First-principles data

Compound, Space group, System, Method, Energy relative to the unstrained structure [meV/atom], avg. in-plane stress (+ = tension) [GPa]
delta-MoN, "P63mc, #186", "ε_biax = -3.6% in the (0001) plane, all other strains zero", SevenNet-l3i5 (machine-learned potential), 59.97, -28.93
Co3RuSi8, "R-3m, #166", "(0001) biaxial strain, ε = +2.4%", GFN1-xTB (tight binding), 10.36, 4.351